DFT results

vapor-phase protonolysis CpRh(η⁴-C4H6) + HI → Rh(CH<sub>2</sub>CHCHCH<sub>2</sub>)I + CpH
functional: ωB97X-D3(BJ)
ΔS<sub>r</sub>(T = 298 K, P = 1 bar): 41.3 J/(mol K)
ΔZPE of reaction: 8.9 kJ mol⁻¹

gas-phase reaction Sc(NH<sub>2</sub>)<sub>2</sub>Br + NH<sub>3</sub> → Sc(NH<sub>2</sub>)<sub>3</sub> + HBr
functional: ωB97X-D3(BJ)
ΔS<sub>r</sub>(T = 298 K, P = 1 bar): -7.1 J/(mol K)
ΔZPE of reaction: -13.8 kJ mol⁻¹

gas-phase protolysis Ir(acac)(CO)2 + (CH3)3CNH2 → Ir((CH3)3CNH)(CO)2 + Hacac, Hacac: acetylacetone (enol), acac: acetylacetonate
functional: ωB97X-D3(BJ)
ΔS<sub>r</sub>(T = 298 K, P = 1 bar): 22.0 J/(mol K)
ΔZPE of reaction: -2.6 kJ mol⁻¹

the gas-phase oxidative addition Rh(hfac)(CO) + CH3OH → RhH(CH3O)(hfac)(CO), hfac: hexafluoroacetylacetonate
functional: ωB97X-D3(BJ)
ΔS<sub>r</sub>(T = 298 K, P = 1 bar): -171.2 J/(mol K)
ΔZPE of reaction: -0.8 kJ mol⁻¹